Calculated properties

Crystal  Symmetry  System  Theory  Remark  Result
rutile SnO2  P42/mnm  (H_i + Ga_Sn) complex, charge +1, spin 1/2, about C1 symmetry, nucleus: Sn with 6 O at 2.02 to 2.18 Å, 2.18 Å from the atom with the most spin  DD-PBE0 on HSE06 geometries  -  spin-up minus spin-down electron count in the atom's Voronoi cell -0.006 electrons
monoclinic ZrO2  P21/c  (Ga_Zr + Cl_O) complex, charge -1, spin 1/2, on the O site with 3 Zr at a mean 2.09 Å, about C1 symmetry, nucleus: Zr with 7 O at 2.03 to 2.32 Å, 3.97 Å from the atom with the most spin  DD-PBE0 on HSE06 geometries  this charge is never the stable one  spin-up minus spin-down electron count in the atom's Voronoi cell 0.024 electrons
monoclinic HfO2  P21/c  point defect Pd_Hf, charge +1, spin 1/2, about C1 symmetry, nucleus: Hf with 7 O at 2.03 to 2.33 Å, 2.33 Å from the atom with the most spin  DFT-HSE06  -  spin-up minus spin-down electron count in the atom's Voronoi cell -0.009 electrons; l = 1 component of the spin population in the atom's PAW sphere -0.001 electrons; integrated d spin density inside the atomic PAW sphere -0.008 electrons
4H-SiC  -  point defect Ir_i, 4H polytype, charge 0, spin 1/2, about C1 symmetry, nucleus: C with 4 Si at 1.88 to 1.90 Å, 3.01 Å from the atom with the most spin  r²SCAN on HSE06 geometries  -  spin-up minus spin-down electron count in the atom's Voronoi cell 0.029 electrons
wurtzite GaN  -  point defect Rh_Ga, charge -1, spin 3/2, about C3v symmetry, nucleus: Rh with 4 N at 2.13 Å, part of the defect and with the most spin  r²SCAN on HSE06 geometries  -  spin-up minus spin-down electron count in the atom's Voronoi cell 2.018 electrons
diamond cubic Si  Fd-3m  Ge on Si's site next to S on Si's site, charge +1, spin 1/2, about C3v symmetry, nucleus: Si with 4 Si at 2.35 to 2.36 Å, 7.97 Å from the atom with the most spin, mean of 3 alike  r²SCAN on HSE06 geometries  -  spin-up minus spin-down electron count in the atom's Voronoi cell 0.008 electrons
α-quartz SiO2  P3221  (K_i + Ge_Si) complex, charge 0, spin 1/2, about C1 symmetry, nucleus: Si with 4 O at 1.60 to 1.65 Å, 3.3 Å from the atom with the most spin  r²SCAN on HSE06 geometries  this charge is never the stable one  spin-up minus spin-down electron count in the atom's Voronoi cell 0.004 electrons
A-La2O3  -  (V_O + Hf_La) complex, charge 0, spin 1/2, on the O site with 4 La at a mean 2.39 Å, about Cs symmetry, nucleus: La with 6 O at 2.37 to 2.79 Å, with the most spin, mean of 2 alike  DD-PBE0 on HSE06 geometries  this charge is never the stable one  spin-up minus spin-down electron count in the atom's Voronoi cell 0.131 electrons
zinc-blende GaP  F-43m  vacancy of P next to interstitial H, charge +1, spin 1/2, about Cs symmetry, nucleus: P with 4 Ga at 2.35 to 2.38 Å, 2.37 Å from the atom with the most spin, mean of 2 alike  PBEsol on HSE06 geometries  this charge is never the stable one  spin-up minus spin-down electron count in the atom's Voronoi cell 0.026 electrons
beta-Si3N4  -  point defect Ag_Si, charge -1, spin 1, about Cs symmetry, nucleus: Si with 4 N at 1.64 to 1.75 Å, 3.0 Å from the atom with the most spin, mean of 2 alike  DFT-HSE06  -  spin-up minus spin-down electron count in the atom's Voronoi cell 0.000 electrons; s-orbital spin population in the atom's PAW sphere -0.001 electrons; l = 1 component of the spin population in the atom's PAW sphere -0.001 electrons; integrated d spin density inside the atomic PAW sphere 0.002 electrons
wurtzite AlN  P63mc  point defect Tc_Al, charge +2, spin 1, about C3v symmetry, nucleus: Tc with 4 N at 1.89 to 1.94 Å, part of the defect and with the most spin  PBEsol on HSE06 geometries  -  spin-up minus spin-down electron count in the atom's Voronoi cell 1.321 electrons
zinc-blende Si0.5Ge0.5  -  (V_Si + V_Ge) complex, an ordered alloy, charge +1, spin 1/2, about Cs symmetry, nucleus: Si with 4 Ge at 2.40 Å, 11.8 Å from the atom with the most spin  PBEsol on HSE06 geometries  -  spin-up minus spin-down electron count in the atom's Voronoi cell 0.009 electrons